First-principles data

According to N12, intermetallic Ba2Pt2Ga3Pb (space group P1) has a density of states N(E) averaged over approximately E_F ± 0.4 eV of 0.539 states/eV per atom. At the optB88-vdW level, rhodium on the zirconium site in ordered Zr0.5Ti0.5Se2 (space group P2/m) (1 in 4) shows a density of states N(E) averaged over approximately E_F ± 0.4 eV of 0.279 states/eV per atom.